Relaxed structures from a DFT study of Ga on As's site near the interface of HfO2 on GaAs(110)

They can include metastable forms and reference structures, such as a clean host or a free molecule. Learned potentials proposed many of the starting structures, and made any amorphous part.

A periodic cell (As47Ga49H4Hf39O78, charge +3, net moment 1 μB), relaxed in r2SCAN:
217
Lattice="11.3358 0 0 0 12.0234 0 -0.0142 0.5917 27.5038" pbc="T T T"
As 7.065 0.109 0.051
Ga 8.194 2.282 0.08
As 1.257 0.106 0.309
As 6.894 4.377 0.289
Ga 2.832 2.033 0.423
As 1.349 4.027 0.454
Ga 8.703 10.342 0.466
Ga 8.517 6.149 0.623
As 7.339 8.3 0.649
Ga 2.649 10.141 0.557
As 1.29 8.076 0.729
Ga 2.626 6.03 0.794
Ga 5.811 0.183 2.196
As 9.813 2.173 2.2
Ga 0.019 0.229 2.39
As 4.309 2.135 2.425
Ga 11.317 4.071 2.444
Ga 5.672 4.186 2.404
As 4.31 10.235 2.371
As 4.324 6.215 2.5
Ga 5.709 8.236 2.488
As 9.968 6.135 2.565
As 9.963 10.254 2.556
Ga 11.258 8.2 2.688
Ga 8.518 2.182 4.291
As 1.44 0.215 4.429
As 7.088 0.19 4.408
Ga 2.921 2.155 4.418
As 1.484 4.168 4.41
As 7.084 4.168 4.418
Ga 2.866 10.239 4.373
Ga 2.879 6.192 4.479
Ga 8.486 6.162 4.486
As 7.111 8.203 4.488
Ga 8.5 10.213 4.491
As 1.468 8.216 4.561
Ga 5.568 0.191 6.299
As 9.961 2.2 6.304
Ga 0.057 4.204 6.389
Ga 5.707 4.2 6.432
As 4.243 10.196 6.445
Ga 0.046 0.197 6.451
As 4.266 2.222 6.501
As 4.285 6.207 6.489
As 9.939 6.196 6.457
Ga 0.038 8.179 6.538
Ga 5.702 8.205 6.464
As 9.951 10.223 6.477
Ga 8.619 2.288 8.335
As 1.456 4.221 8.385
Ga 7.18 12.202 8.393
As 1.411 0.195 8.493
Ga 2.821 2.183 8.474
As 7.088 4.208 8.452
Ga 2.888 6.2 8.501
Ga 8.558 6.194 8.466
As 1.443 8.197 8.523
As 7.1 8.216 8.477
Ga 8.645 10.099 8.524
Ga 2.823 10.218 8.453
As 10.003 2.221 10.344
Ga 0.093 4.225 10.383
Ga 5.532 12.168 10.416
As 4.233 2.195 10.464
Ga 5.65 4.199 10.456
As 4.264 6.223 10.524
As 9.937 6.187 10.468
Ga 5.671 8.228 10.474
As 4.165 10.181 10.483
As 10.022 10.178 10.527
Ga 0.083 8.12 10.554
Ga 0.054 12.22 10.555
As 7.278 12.202 12.119
Ga 8.496 2.305 12.244
As 1.545 4.185 12.335
As 7.036 4.216 12.438
Ga 8.398 6.225 12.38
As 7.036 8.242 12.462
Ga 8.576 10.125 12.52
Ga 2.712 10.205 12.549
Ga 2.903 2.128 12.627
As 1.451 8.113 12.592
Ga 2.997 6.147 12.667
As 1.359 12.239 12.661
Ga 5.679 12.069 13.93
As 10.003 2.352 14.181
Ga -0.002 4.506 14.16
As 9.676 6.242 14.412
Ga 11.163 8.199 14.442
As 4.181 10.212 14.409
As 4.401 2.071 14.525
Ga 5.715 4.189 14.541
Ga 5.67 8.23 14.522
As 4.308 6.192 14.748
As 9.777 10.204 14.673
Ga 11.087 12.245 14.664
H 8.96 2.444 15.271
O 1.19 5.095 15.397
O 6.539 11.692 15.549
H 6.63 8.473 15.721
O 7.025 4.139 15.945
O 0.393 8.041 16.309
O 0.064 0.743 16.507
Hf 4.364 11.942 16.635
Hf 8.326 5.645 16.759
Hf 1.55 6.265 16.846
O 8.659 7.892 17.21
O 9.046 3.836 17.316
O 3.066 1.22 17.427
O 5.846 1.203 17.438
O 6.518 6.31 17.429
Hf 10.239 9.068 17.359
Hf 7.247 11.632 17.366
O 2.735 10.772 17.477
Hf 6.917 2.882 17.618
O 3.225 7.498 17.621
O 8.518 1.331 17.67
Hf 10.376 2.359 17.68
O 2.874 4.931 17.713
O 5.375 10.524 17.747
O 5.079 3.794 17.834
O 8.984 10.671 17.802
O 0.186 5.53 18.016
Hf 4.629 5.949 18.027
Hf 1.285 12.205 18.06
O 1.072 2.473 18.206
Hf 3.197 3.032 18.388
Hf 3.7 9.303 18.478
O 0.071 10.428 18.674
O 8.702 5.969 18.76
Hf 7.408 7.591 18.943
O 10.799 0.939 19.137
O 10.635 7.944 19.055
O 5.269 7.775 19.232
O 7.243 11.805 19.471
Hf 10.541 5.934 19.648
Hf 9.314 11.697 19.614
O 7.149 3.229 19.653
O 10.412 3.468 19.677
O 2.155 9.077 19.86
O 7.707 9.298 19.881
O 1.933 0.685 19.976
O 4.336 2.15 20.031
O 4.912 5.237 19.98
O 2.24 3.757 20.055
O 4.206 10.381 20.21
Hf 0.167 9.164 20.38
Hf 0.716 2.412 20.452
Hf 6.277 10.494 20.645
O 7.241 6.838 20.832
Hf 8.767 3.399 20.935
O 8.924 1.257 20.98
Hf 5.523 3.456 20.965
O 0.667 6.39 21.037
O 10.134 10.607 21.09
Hf 3.49 0.591 21.239
O 9.405 5.288 21.23
Hf 5.251 6.799 21.273
O 3.281 7.072 21.452
Hf 2.261 5.167 21.56
O 5.427 12.12 21.607
O 10.045 8.041 21.683
Hf 3.125 9.17 21.739
O 5.291 8.833 21.877
O 0.159 1.28 22.097
O 0.887 3.698 22.126
O 7.209 4.344 22.114
O 4.105 4.286 22.242
O 1.141 8.925 22.237
O 7.535 10.861 22.338
O 2.891 1.869 22.588
Hf 8.178 6.266 22.579
O 3.061 11.065 22.573
O 5.932 2.323 22.714
Hf 9.192 9.579 22.737
Hf 9.658 0.901 22.873
O 9.312 2.996 22.863
Hf 0.199 7.25 23.059
O 5.866 6.508 23.19
O 7.743 8.268 23.339
O 1.772 5.893 23.383
Hf 6.258 12.275 23.403
O 9.992 6.053 23.617
Hf 0.945 2.416 23.757
O 10.032 11.143 23.804
Hf 5.808 8.66 23.913
O 3.535 8.818 23.937
Hf 4.218 3.046 23.96
Hf 7.577 3.186 24
O 7.903 1.141 24.067
O 10.249 8.599 24.185
O 5.538 10.61 24.311
O 4.593 0.964 24.498
O 7.807 5.323 24.481
O 10.708 1.452 24.626
Hf 3.417 11.394 24.559
O 1.715 12.442 24.68
O 3.996 5.053 24.778
O 2.426 3.211 24.858
O 0.182 4.225 24.915
O 5.909 3.54 25.028
Hf 5.807 5.695 25.181
O 0.883 7.276 25.177
Hf 2.028 5.255 25.282
O 0.96 9.868 25.344
Hf 9.807 5.087 25.369
Hf 11.295 11.668 25.386
O 5.681 7.633 25.569
Hf 2.562 8.537 25.65
O 8.804 3.371 25.799
Hf 10.737 8.568 26.077
O 3.416 10.312 26.319
O 3.109 6.772 26.435
O 9.744 6.771 26.578
O 10.008 10.429 26.612
H 3.916 2.598 26.82
H 6.423 8.827 26.957

A periodic cell (As47Ga49H4Hf39O78, charge +4), relaxed in r2SCAN:
217
Lattice="11.3358 0 0 0 12.0234 0 -0.0142 0.5917 27.5038" pbc="T T T"
As 7.072 0.107 0.035
Ga 8.19 2.283 0.063
As 1.261 0.104 0.31
As 6.894 4.377 0.287
Ga 2.834 2.023 0.413
As 1.363 4.021 0.459
Ga 2.645 10.132 0.55
Ga 8.703 10.332 0.452
Ga 8.52 6.146 0.616
As 7.339 8.295 0.639
As 1.29 8.072 0.73
Ga 2.631 6.03 0.788
Ga 5.804 0.18 2.159
As 9.816 2.175 2.187
Ga 0.019 0.226 2.382
As 4.309 2.139 2.423
Ga 11.314 4.074 2.428
Ga 5.671 4.187 2.39
As 4.311 10.235 2.361
As 4.326 6.217 2.496
Ga 5.712 8.235 2.475
As 9.961 10.256 2.547
As 9.971 6.14 2.561
Ga 11.263 8.203 2.682
Ga 8.496 2.188 4.252
As 1.44 0.219 4.424
As 7.083 0.192 4.356
Ga 2.912 2.161 4.406
As 1.477 4.174 4.398
As 7.085 4.182 4.408
Ga 2.873 10.247 4.359
Ga 2.88 6.196 4.469
Ga 8.492 6.17 4.476
As 7.109 8.206 4.48
Ga 8.498 10.211 4.474
As 1.478 8.223 4.552
Ga 5.576 0.238 6.235
As 9.956 2.167 6.27
Ga 0.058 4.205 6.379
Ga 5.693 4.208 6.402
As 4.261 10.218 6.442
Ga 0.064 0.17 6.454
As 4.25 2.239 6.486
As 4.279 6.217 6.484
As 9.942 6.199 6.452
Ga 0.055 8.176 6.529
Ga 5.704 8.209 6.455
As 9.965 10.209 6.454
Ga 8.783 2.546 8.329
As 1.449 4.22 8.381
Ga 6.939 11.877 8.364
As 1.423 0.196 8.492
Ga 2.821 2.189 8.472
As 7.05 4.223 8.45
Ga 2.884 6.204 8.498
Ga 8.568 6.211 8.462
As 1.449 8.207 8.522
As 7.104 8.232 8.473
Ga 8.705 10.095 8.519
Ga 2.842 10.222 8.453
As 9.996 2.194 10.372
Ga 0.091 4.226 10.385
As 4.214 2.212 10.476
Ga 5.633 4.208 10.486
As 4.259 6.236 10.519
As 9.937 6.191 10.469
Ga 5.673 8.237 10.475
As 4.177 10.201 10.49
As 10.028 10.17 10.543
Ga 5.531 12.213 10.469
Ga 0.092 8.12 10.559
Ga 0.075 12.195 10.554
As 7.273 12.208 12.151
Ga 8.478 2.311 12.275
As 1.536 4.194 12.339
As 7.036 4.23 12.446
Ga 8.401 6.235 12.386
As 7.033 8.247 12.463
Ga 8.571 10.125 12.536
Ga 2.891 2.139 12.637
As 1.45 8.116 12.597
Ga 2.704 10.21 12.564
Ga 2.996 6.153 12.666
As 1.353 12.246 12.669
Ga 5.669 12.056 13.951
As 10.008 2.364 14.186
Ga -0.004 4.521 14.168
As 9.672 6.251 14.416
As 4.175 10.2 14.416
As 4.407 2.08 14.517
Ga 5.668 8.222 14.527
Ga 11.162 8.203 14.452
Ga 5.714 4.196 14.555
As 4.302 6.193 14.743
As 9.774 10.207 14.674
Ga 11.075 12.25 14.678
H 8.963 2.466 15.274
O 1.202 5.119 15.383
O 6.516 11.683 15.57
H 6.633 8.468 15.719
O 7.024 4.14 15.944
O 0.393 8.048 16.31
O 0.063 0.743 16.508
Hf 4.371 11.933 16.652
Hf 8.324 5.651 16.769
Hf 1.549 6.267 16.856
O 8.659 7.89 17.212
O 9.041 3.838 17.32
O 3.066 1.221 17.42
O 5.843 1.204 17.449
O 6.514 6.31 17.431
Hf 10.24 9.065 17.372
Hf 7.252 11.636 17.382
O 2.738 10.77 17.484
Hf 6.917 2.882 17.623
O 3.223 7.494 17.624
O 8.516 1.333 17.665
Hf 10.376 2.365 17.692
O 2.871 4.929 17.711
O 5.077 3.795 17.834
O 5.377 10.521 17.767
O 8.988 10.672 17.802
O 0.174 5.525 18.006
Hf 4.629 5.945 18.038
Hf 1.286 12.205 18.063
O 1.072 2.471 18.206
Hf 3.196 3.028 18.39
Hf 3.698 9.298 18.489
O 0.068 10.428 18.683
O 8.699 5.971 18.766
Hf 7.404 7.592 18.95
O 10.799 0.938 19.139
O 10.639 7.939 19.057
O 5.267 7.774 19.237
O 7.25 11.804 19.476
Hf 10.541 5.927 19.649
Hf 9.322 11.692 19.622
O 7.149 3.227 19.655
O 10.414 3.467 19.678
O 2.155 9.071 19.865
O 7.711 9.299 19.883
O 1.935 0.686 19.976
O 4.334 2.148 20.031
O 4.91 5.235 19.983
O 2.238 3.757 20.055
O 4.201 10.381 20.219
Hf 0.168 9.159 20.387
Hf 0.718 2.41 20.457
Hf 6.275 10.492 20.647
O 7.24 6.837 20.835
Hf 8.766 3.396 20.938
O 8.929 1.254 20.982
Hf 5.522 3.452 20.967
O 0.668 6.387 21.035
O 10.138 10.604 21.098
Hf 3.492 0.587 21.241
O 9.405 5.285 21.231
Hf 5.249 6.797 21.278
O 3.281 7.07 21.456
Hf 2.263 5.164 21.56
O 5.43 12.121 21.606
O 10.045 8.038 21.684
Hf 3.126 9.168 21.745
O 5.293 8.831 21.88
O 0.162 1.277 22.101
O 0.891 3.695 22.13
O 7.209 4.342 22.114
O 4.105 4.283 22.243
O 1.141 8.922 22.243
O 7.532 10.855 22.34
O 2.894 1.865 22.592
Hf 8.178 6.264 22.58
O 3.063 11.064 22.58
O 5.933 2.321 22.717
Hf 9.191 9.576 22.739
Hf 9.66 0.901 22.877
O 9.312 2.995 22.866
Hf 0.2 7.246 23.057
O 5.867 6.507 23.193
O 7.745 8.263 23.343
O 1.772 5.891 23.384
Hf 6.26 12.272 23.404
O 9.994 6.049 23.616
Hf 0.949 2.411 23.76
O 10.032 11.14 23.807
Hf 5.812 8.661 23.914
O 3.539 8.813 23.936
Hf 4.218 3.044 23.961
Hf 7.572 3.184 23.995
O 7.903 1.139 24.069
O 10.248 8.595 24.186
O 5.538 10.609 24.316
O 4.597 0.964 24.503
O 7.807 5.319 24.481
O 10.71 1.449 24.63
Hf 3.421 11.396 24.562
O 1.716 12.439 24.687
O 3.995 5.053 24.775
O 2.428 3.207 24.865
O 0.184 4.222 24.922
O 5.908 3.54 25.031
Hf 5.805 5.696 25.175
O 0.884 7.271 25.18
Hf 2.029 5.253 25.279
O 0.961 9.862 25.348
Hf 9.807 5.083 25.364
Hf 11.295 11.663 25.382
O 5.68 7.633 25.571
Hf 2.565 8.534 25.643
O 8.805 3.367 25.799
Hf 10.74 8.561 26.072
O 3.417 10.307 26.321
O 3.111 6.77 26.436
O 9.746 6.762 26.581
O 10.009 10.424 26.613
H 3.931 2.58 26.825
H 6.425 8.808 26.946

A periodic cell (As47Ga49H4Hf39O78, charge +1, net moment 1 μB), relaxed in r2SCAN:
217
Lattice="11.3358 0 0 0 12.0234 0 -0.0142 0.5917 27.5038" pbc="T T T"
As 7.048 0.127 0.012
Ga 8.202 2.287 0.104
As 1.244 0.119 0.305
As 6.886 4.385 0.289
Ga 2.824 2.058 0.43
As 1.322 4.052 0.436
Ga 8.693 10.382 0.484
Ga 8.493 6.173 0.623
As 7.334 8.333 0.647
Ga 2.649 10.162 0.57
As 1.283 8.091 0.725
Ga 2.621 6.043 0.799
Ga 5.83 0.208 2.199
As 9.809 2.196 2.198
Ga 0.011 0.249 2.401
As 4.293 2.144 2.414
Ga 5.654 4.2 2.415
As 4.303 10.261 2.373
Ga 11.302 4.106 2.452
As 4.318 6.24 2.5
Ga 5.701 8.264 2.497
As 9.942 6.158 2.56
As 9.952 10.274 2.569
Ga 11.241 8.218 2.696
Ga 8.521 2.189 4.309
As 1.424 0.234 4.431
As 7.067 0.207 4.375
Ga 2.907 2.185 4.425
As 1.48 4.201 4.393
As 7.075 4.174 4.421
Ga 2.85 10.257 4.389
Ga 2.865 6.225 4.485
Ga 8.468 6.178 4.5
As 7.1 8.222 4.497
Ga 8.479 10.25 4.513
As 1.438 8.241 4.57
As 9.972 2.261 6.31
Ga 5.619 0.189 6.361
Ga 0.067 4.229 6.376
As 4.228 10.213 6.429
Ga 0.014 0.238 6.457
As 4.256 2.213 6.471
Ga 5.696 4.195 6.45
As 4.278 6.209 6.489
As 9.932 6.215 6.464
Ga 5.674 8.225 6.474
As 9.887 10.275 6.53
Ga 11.325 8.226 6.553
Ga 7.159 0.246 8.341
Ga 8.561 2.183 8.306
As 1.463 4.214 8.384
As 7.115 4.193 8.443
Ga 2.819 10.217 8.447
As 1.406 0.196 8.49
Ga 2.842 2.176 8.467
Ga 2.876 6.2 8.501
Ga 8.527 6.183 8.465
As 1.43 8.197 8.52
As 7.08 8.193 8.485
Ga 8.541 10.121 8.599
As 9.999 2.239 10.315
Ga 5.631 12.038 10.345
As 4.29 2.111 10.435
Ga 0.093 4.209 10.383
Ga 5.659 4.152 10.427
As 4.263 6.177 10.527
As 9.935 6.177 10.462
Ga 5.648 8.193 10.476
As 4.145 10.14 10.494
As 10.014 10.174 10.543
Ga 0.031 12.238 10.547
Ga 0.066 8.122 10.552
Ga 8.508 2.28 12.22
As 7.282 12.178 12.164
As 1.562 4.156 12.326
As 7.037 4.187 12.432
Ga 8.393 6.205 12.372
As 7.035 8.225 12.466
Ga 8.575 10.119 12.532
Ga 2.713 10.18 12.54
Ga 2.941 2.098 12.581
As 1.45 8.084 12.589
As 1.371 12.222 12.644
Ga 2.997 6.122 12.669
Ga 5.681 12.071 13.927
Ga 0.011 4.468 14.149
As 10.012 2.324 14.181
As 9.683 6.211 14.41
Ga 11.17 8.172 14.434
As 4.173 10.209 14.416
As 4.379 2.053 14.542
Ga 5.713 4.162 14.526
Ga 5.666 8.228 14.524
Ga 11.12 12.226 14.642
As 9.803 10.183 14.689
As 4.314 6.174 14.762
H 8.97 2.406 15.275
O 1.176 5.05 15.421
O 6.515 11.677 15.575
H 6.618 8.469 15.735
O 7.029 4.125 15.952
O 0.402 8.014 16.319
O 0.079 0.73 16.512
Hf 4.371 11.933 16.623
Hf 8.332 5.623 16.746
Hf 1.56 6.249 16.834
O 8.665 7.889 17.212
O 9.063 3.825 17.311
Hf 10.244 9.065 17.342
O 6.529 6.301 17.431
Hf 7.243 11.617 17.375
O 3.08 1.205 17.45
O 5.856 1.197 17.452
O 2.738 10.761 17.478
Hf 6.924 2.872 17.619
O 3.232 7.492 17.627
O 8.53 1.317 17.685
Hf 10.389 2.342 17.66
O 2.885 4.922 17.718
O 5.09 3.785 17.844
O 5.378 10.517 17.765
O 8.984 10.66 17.815
O 0.216 5.529 18.037
Hf 4.636 5.947 18.015
Hf 1.296 12.197 18.061
O 1.081 2.471 18.207
Hf 3.208 3.025 18.389
Hf 3.705 9.298 18.478
O 0.076 10.423 18.673
O 8.713 5.957 18.753
Hf 7.418 7.579 18.934
O 10.81 0.938 19.137
O 10.633 7.942 19.057
O 5.276 7.768 19.23
O 7.247 11.802 19.483
Hf 10.547 5.934 19.647
Hf 9.32 11.702 19.609
O 7.156 3.227 19.657
O 10.418 3.467 19.678
O 2.157 9.072 19.862
O 7.698 9.287 19.883
O 1.935 0.68 19.983
O 4.344 2.146 20.038
O 4.919 5.235 19.979
O 2.251 3.753 20.058
O 4.205 10.375 20.215
Hf 0.72 2.413 20.446
Hf 0.167 9.16 20.376
Hf 6.279 10.488 20.647
O 7.248 6.83 20.83
Hf 8.775 3.4 20.934
O 8.928 1.257 20.978
Hf 5.529 3.457 20.968
O 0.67 6.393 21.041
O 10.134 10.607 21.087
Hf 3.492 0.592 21.244
O 9.409 5.289 21.234
Hf 5.257 6.797 21.269
O 3.286 7.07 21.451
Hf 2.262 5.169 21.562
O 5.426 12.112 21.614
O 10.045 8.043 21.686
Hf 3.126 9.168 21.742
O 5.292 8.83 21.878
O 0.161 1.283 22.093
O 0.885 3.702 22.119
O 7.216 4.343 22.119
O 4.109 4.288 22.244
O 1.141 8.925 22.236
O 7.536 10.861 22.34
O 2.891 1.873 22.585
Hf 8.179 6.267 22.582
O 3.057 11.063 22.574
O 5.931 2.321 22.712
Hf 9.195 9.58 22.741
Hf 9.662 0.898 22.87
O 9.318 2.995 22.86
Hf 0.2 7.253 23.067
O 5.869 6.508 23.187
O 7.742 8.27 23.34
O 1.775 5.896 23.384
Hf 6.258 12.276 23.408
O 9.992 6.056 23.621
Hf 0.938 2.424 23.754
O 10.03 11.145 23.805
Hf 5.804 8.655 23.916
O 3.533 8.816 23.94
Hf 4.221 3.049 23.962
Hf 7.591 3.188 24.01
O 7.907 1.141 24.059
O 10.251 8.604 24.187
O 5.535 10.607 24.308
O 4.59 0.964 24.495
O 7.81 5.328 24.485
O 10.706 1.455 24.622
Hf 3.411 11.396 24.562
O 1.715 12.451 24.675
O 2.423 3.221 24.842
O 4.002 5.052 24.789
O 0.179 4.227 24.903
O 5.915 3.538 25.022
Hf 5.814 5.691 25.198
O 0.88 7.282 25.175
Hf 2.029 5.26 25.291
O 0.956 9.88 25.335
Hf 9.812 5.094 25.382
Hf 11.297 11.678 25.4
O 5.688 7.629 25.57
Hf 2.552 8.545 25.662
O 8.809 3.379 25.795
Hf 10.729 8.582 26.089
O 3.413 10.321 26.316
O 3.11 6.78 26.43
O 9.733 6.79 26.573
O 10.007 10.44 26.612
H 3.88 2.625 26.797
H 6.413 8.897 26.96

A periodic cell (As47Ga49H4Hf39O78, charge +2), relaxed in HSE06:
217
Lattice="11.3358 0 0 0 12.0234 0 -0.0142 0.5917 27.5038" pbc="T T T"
As 7.039 0.113 0.002
Ga 8.187 2.277 0.084
As 1.236 0.108 0.302
As 6.886 4.376 0.281
Ga 2.812 2.045 0.419
As 1.317 4.039 0.438
Ga 8.683 10.368 0.464
Ga 8.486 6.171 0.61
As 7.315 8.321 0.639
Ga 2.641 10.153 0.558
As 1.277 8.082 0.725
Ga 2.61 6.032 0.791
Ga 5.822 0.194 2.179
As 9.798 2.182 2.18
Ga 11.331 0.234 2.387
As 4.287 2.128 2.399
Ga 11.272 4.106 2.429
Ga 5.64 4.185 2.387
As 4.298 10.248 2.359
As 4.309 6.219 2.494
As 9.936 6.161 2.546
Ga 5.688 8.249 2.485
As 9.935 10.263 2.56
Ga 11.239 8.218 2.693
Ga 8.471 2.168 4.251
As 1.418 0.219 4.413
As 7.052 0.179 4.358
Ga 2.869 2.19 4.383
As 1.443 4.184 4.368
As 7.073 4.169 4.394
Ga 2.861 10.254 4.372
Ga 2.857 6.209 4.471
Ga 8.469 6.171 4.48
As 1.464 8.226 4.548
As 7.098 8.206 4.482
Ga 8.476 10.229 4.507
Ga 5.575 0.303 6.323
As 9.948 2.155 6.267
Ga 0.042 0.152 6.448
As 4.193 2.259 6.427
Ga 0.05 4.207 6.372
Ga 5.673 4.203 6.388
As 9.935 6.185 6.447
As 4.26 10.237 6.413
As 4.289 6.22 6.477
Ga 0.03 8.188 6.526
Ga 5.692 8.236 6.461
As 9.933 10.194 6.501
Ga 7.113 11.868 8.179
Ga 8.804 2.568 8.336
Ga 2.814 2.18 8.437
As 1.455 4.208 8.378
As 7.048 4.203 8.438
Ga 2.835 10.21 8.408
Ga 2.892 6.197 8.486
Ga 8.555 6.204 8.459
As 1.461 8.179 8.511
As 7.125 8.212 8.471
As 1.42 12.202 8.486
Ga 8.717 10.107 8.652
As 4.221 2.2 10.449
As 10.026 2.184 10.371
Ga 0.111 4.221 10.389
Ga 5.654 4.197 10.481
As 4.27 6.208 10.522
As 9.952 6.166 10.466
Ga 5.698 8.202 10.462
As 4.179 10.148 10.456
Ga 0.142 8.085 10.571
As 10.115 10.105 10.608
Ga 0.089 12.178 10.558
Ga 5.457 12.177 10.63
As 7.337 12.174 12.13
Ga 8.498 2.31 12.255
As 1.563 4.173 12.349
Ga 8.417 6.216 12.377
As 7.042 4.209 12.458
As 7.043 8.219 12.468
Ga 8.606 10.079 12.534
Ga 2.915 2.122 12.631
As 1.5 8.077 12.613
Ga 2.729 10.194 12.559
Ga 3.028 6.131 12.687
As 1.377 12.231 12.67
Ga 5.728 12.077 13.936
As 10.022 2.348 14.183
Ga 0.015 4.505 14.167
As 9.691 6.238 14.416
Ga 11.195 8.191 14.448
As 4.213 10.222 14.408
As 4.411 2.045 14.537
Ga 5.679 8.224 14.532
Ga 5.72 4.167 14.564
As 9.81 10.191 14.687
Ga 11.108 12.244 14.668
As 4.328 6.174 14.772
H 8.977 2.443 15.272
O 1.19 5.082 15.422
O 6.559 11.693 15.565
H 6.656 8.462 15.726
O 7.031 4.124 15.967
O 0.402 8.034 16.321
O 0.073 0.75 16.515
Hf 4.362 11.953 16.632
Hf 8.33 5.633 16.763
Hf 1.561 6.263 16.854
O 8.662 7.885 17.217
O 9.049 3.824 17.323
O 3.068 1.222 17.444
O 5.853 1.194 17.447
O 6.528 6.3 17.44
Hf 10.236 9.067 17.359
Hf 7.234 11.614 17.384
O 2.74 10.78 17.48
Hf 6.921 2.87 17.637
O 3.232 7.496 17.63
O 8.525 1.319 17.706
Hf 10.381 2.352 17.689
O 2.885 4.93 17.721
O 5.369 10.524 17.739
O 8.977 10.662 17.815
O 5.085 3.788 17.853
O 0.208 5.547 18.042
Hf 4.636 5.945 18.028
Hf 1.291 12.212 18.069
O 1.075 2.472 18.218
Hf 3.199 3.034 18.399
Hf 3.699 9.307 18.479
O 0.067 10.43 18.671
O 8.71 5.962 18.757
Hf 7.411 7.578 18.942
O 10.812 0.941 19.143
O 10.633 7.951 19.065
O 5.27 7.76 19.23
O 7.243 11.794 19.486
Hf 9.312 11.714 19.61
O 7.148 3.225 19.667
O 10.413 3.465 19.683
Hf 10.543 5.943 19.658
O 2.154 9.091 19.864
O 7.677 9.285 19.879
O 1.938 0.692 19.984
O 4.335 2.155 20.043
O 4.91 5.236 19.989
O 2.241 3.762 20.06
O 4.216 10.365 20.209
Hf 0.162 9.175 20.383
Hf 0.719 2.417 20.454
Hf 6.277 10.488 20.663
O 7.238 6.829 20.833
Hf 8.768 3.402 20.94
O 8.929 1.26 20.983
Hf 5.521 3.46 20.979
O 0.665 6.382 21.049
O 10.12 10.61 21.083
O 9.396 5.292 21.232
Hf 3.491 0.601 21.25
Hf 5.25 6.806 21.267
O 3.283 7.073 21.452
Hf 2.261 5.166 21.574
O 5.421 12.115 21.617
O 10.054 8.056 21.682
Hf 3.12 9.169 21.743
O 5.282 8.831 21.884
O 0.155 1.291 22.096
O 0.894 3.696 22.127
O 7.208 4.337 22.119
O 1.139 8.923 22.231
O 4.103 4.282 22.252
O 7.524 10.856 22.349
O 2.887 1.872 22.595
Hf 8.165 6.264 22.587
O 3.054 11.067 22.562
O 5.922 2.322 22.722
Hf 9.19 9.582 22.741
Hf 9.658 0.907 22.879
O 9.304 2.996 22.863
Hf 0.19 7.253 23.061
O 5.867 6.513 23.185
O 7.738 8.27 23.335
O 1.769 5.904 23.387
Hf 6.251 12.276 23.412
O 9.977 6.064 23.621
Hf 0.945 2.412 23.755
O 10.021 11.148 23.801
Hf 5.802 8.657 23.916
O 3.524 8.845 23.947
Hf 4.214 3.042 23.971
Hf 7.579 3.186 24.01
O 7.9 1.143 24.056
O 10.246 8.605 24.181
O 5.531 10.609 24.31
O 4.583 0.955 24.492
O 7.801 5.321 24.481
O 10.709 1.449 24.62
Hf 3.411 11.381 24.555
O 1.709 12.432 24.676
O 2.415 3.221 24.847
O 3.992 5.047 24.79
O 0.174 4.234 24.905
O 5.907 3.543 25.023
Hf 5.801 5.689 25.188
O 0.87 7.282 25.174
Hf 2.018 5.255 25.285
O 0.944 9.87 25.347
Hf 9.805 5.093 25.373
Hf 11.292 11.669 25.395
O 5.682 7.627 25.562
Hf 2.539 8.541 25.662
O 8.803 3.38 25.796
Hf 10.722 8.574 26.08
O 3.4 10.316 26.314
O 3.094 6.776 26.428
O 9.723 6.784 26.571
O 9.995 10.432 26.607
H 3.879 2.61 26.791
H 6.394 8.863 26.953
